DFT results

## Ag2Au3In (P-6m2, hexagonal)
HISS results
lowest optical phonon at the zone centre (negative if imaginary): 33.99 cm⁻¹

## Mg3SeTe2 (I-4m2, tetragonal)
LDA results
bulk modulus: 44 GPa